DFT results

crystal & symmetry & system & method & result \\
\hline
(010) ZrTiN surface & C2/m & 7.9 Å film & HSEsol & density of electronic states g(E) within roughly 0.2 eV on either side of the Fermi level 0.491 states/eV per atom \\
(100) CaMgSi$_2$P$_4$ surface & I$\bar{4}$ & 6.3 Å film & hybrid DFT (HSE06) & ionization potential (IP) 5.87 eV \\